| formula | case | theory | remark | result |
|---|---|---|---|---|
| first transition state in the aqueous cleavage of the Si-Si bond of SiH2(OH)-SiH2F (a cluster model of silicon) by water | 3 further explicit waters, in pure water, associative path; at this point: Si-O forms and 2 H transfers | B3LYP-D4/C-PCM | - | Si-Si distance (bond to the leaving group) 2.319 Å; magnitude of the imaginary frequency 600 cm-1; Si-O distance (forming bond) 1.819 Å; angle between the forming bond and the bond to the leaving group 101 degrees |
| second transition state in the aqueous cleavage of the Si-Si bond of Si(OSiH3)3-SiH3 (a cluster model of silicon under its native oxide) by HF2⁻ | 3 further explicit waters, etchant at 1 mol/L, associative path; at this point: Si-Si breaks | B3LYP-D4/C-PCM | - | Si-Si distance (bond to the leaving group) 3.015 Å; magnitude of the imaginary frequency 136 cm-1 |
| intermediate in the aqueous cleavage of the Si-Si bond of Si(SiH3)(OH)2-SiH3 (a cluster model of silicon) by water (helped by NH3) | 3 further explicit waters, etchant at 1 mol/L, associative path; at this point: adduct | B3LYP-D4/C-PCM | - | Si-Si distance (bond to the leaving group) 2.368 Å |
| second intermediate in the aqueous cleavage of the Si-Si bond of Si(SiH3)2(OH)-SiH3 (a cluster model of silicon) by H2F3⁻ | 3 further explicit waters, etchant at 1 mol/L, associative path; at this point: with the bond broken and a new group on the center | B3LYP-D4/C-PCM | - | Si-Si distance (bond to the leaving group) 4.125 Å; Si-F distance (new bond) 1.644 Å; angle between the new bond and the bond to the leaving group 100 degrees |
| the first transition state in the aqueous oxidation of the Si-Si bond of Si(SiH3)F2-SiH3 (a cluster model of silicon) by peracetic acid with HF | 3 further explicit waters, etchant at 1 mol/L, its parts already together, multistep oxidation; at this point: Si-O forms and H transfer | B3LYP-D4/C-PCM | - | Si-Si distance (bond to the leaving group) 2.345 Å; magnitude of the imaginary frequency 330 cm-1; Si-O distance (forming bond) 2.232 Å; angle between the forming bond and the bond to the leaving group 81 degrees |
| the first transition state in the aqueous oxidation of the Si-Si bond of SiH(OH)2-SiH3 (a cluster model of silicon) by peracetic acid | 3 further explicit waters, etchant at 1 mol/L, multistep oxidation; at this point: Si-O forms and H transfer | B3LYP-D4/C-PCM | - | Si-Si distance (bond to the leaving group) 2.358 Å; magnitude of the imaginary frequency 338 cm-1; Si-O distance (forming bond) 2.193 Å; angle between the forming bond and the bond to the leaving group 84 degrees |
| the first transition state in the aqueous cleavage of the Si-Si bond of Si(SiH3)3-SiH3 (a cluster model of silicon) by HF | 3 further explicit waters, etchant at 1 mol/L, associative path; at this point: Si-F forms | B3LYP-D4/C-PCM | - | Si-Si distance (bond to the leaving group) 2.334 Å; magnitude of the imaginary frequency 70 cm-1; Si-F distance (forming bond) 2.205 Å; angle between the forming bond and the bond to the leaving group 77 degrees |
| the gas-phase oxidative addition Rh(Me-amd)(CO) + Si2H6 → Rh(Me-amd)(SiH3)2(CO) | Me-amd: N,N'-dimethylacetamidinate | ωB97X-D3(BJ) | the bond is only partly broken in the product | Si-Si distance (broken bond, in the product) 2.78 Å; Si-Si Mayer bond order (broken bond, in the product) 0.25; Rh-Si distance (new bond in the product) 2.30 Å; Hirshfeld charge on the Rh in the product 0.24 e |
| the third transition state in the aqueous cleavage of the Si-Si bond of Si(SiH3)(PH2)(OH)-SiH3 (a cluster model of silicon with phosphorus) by OH⁻ | 3 further explicit waters, etchant at 1 mol/L, associative path; at this point: H transfer | B3LYP-D4/C-PCM | - | Si-Si distance (bond to the leaving group) 4.067 Å; magnitude of the imaginary frequency 1035 cm-1 |
| second transition state in the aqueous cleavage of the Si-Si bond of Si(OH)3-SiH3 (a cluster model of silicon) by OH⁻ | 3 further explicit waters, etchant at 1 mol/L, associative path; at this point: Si-Si breaks | B3LYP-D4/C-PCM | - | Si-Si distance (bond to the leaving group) 2.979 Å; magnitude of the imaginary frequency 148 cm-1 |
| first intermediate in the aqueous cleavage of the Si-Si bond of Si(SiH3)F2-SiH3 (a cluster model of silicon) by water (helped by HF) | 3 further explicit waters, etchant at 1 mol/L, associative path; at this point: adduct | B3LYP-D4/C-PCM | - | Si-Si distance (bond to the leaving group) 2.355 Å; Si-O distance (new bond) 1.713 Å; angle between the new bond and the bond to the leaving group 118 degrees |
| the second intermediate in the aqueous cleavage of the Si-Si bond of SiH(SiH3)2-SiH3 (a cluster model of silicon) by water (helped by NH3) | 3 further explicit waters, etchant at 1 mol/L, associative path; at this point: with the bond broken and a new group on the center | B3LYP-D4/C-PCM | - | Si-Si distance (bond to the leaving group) 3.995 Å; Si-O distance (new bond) 1.674 Å; angle between the new bond and the bond to the leaving group 53 degrees |
| third transition state in the aqueous cleavage of the Si-Si bond of SiH(OSiH3)(SiH3)-SiH3 (a cluster model of silicon's native oxide) by HF2⁻ | 3 further explicit waters, etchant at 1 mol/L, associative path; at this point: 2 H transfers | B3LYP-D4/C-PCM | - | Si-Si distance (bond to the leaving group) 3.873 Å; magnitude of the imaginary frequency 313 cm-1 |
| the second transition state in the aqueous cleavage of the Si-Si bond of SiH2(OH)-SiH3 (a cluster model of silicon) by HF2⁻ | 3 further explicit waters, etchant at 1 mol/L, associative path; at this point: Si-Si breaks | B3LYP-D4/C-PCM | - | Si-Si distance (bond to the leaving group) 3.048 Å; magnitude of the imaginary frequency 99 cm-1 |
| second intermediate in the aqueous cleavage of the Si-Si bond of Si(OH)3-SiH3 (a cluster model of silicon) by F⁻ | 4 further explicit waters, etchant at 1 mol/L, associative path; at this point: with the bond broken and a new group on the center | B3LYP-D4/C-PCM | - | Si-Si distance (bond to the leaving group) 4.326 Å; Si-F distance (new bond) 1.612 Å; angle between the new bond and the bond to the leaving group 145 degrees |
| third transition state in the aqueous cleavage of the Si-Si bond of SiH(OH)-SiH2 in the ring SiH(OH)(SiH2)3 (a cluster model of amorphous silicon) by F⁻ | 3 further explicit waters, etchant at 1 mol/L, associative path; at this point: H transfer | B3LYP-D4/C-PCM | - | Si-Si distance (bond to the leaving group) 3.900 Å; magnitude of the imaginary frequency 1045 cm-1 |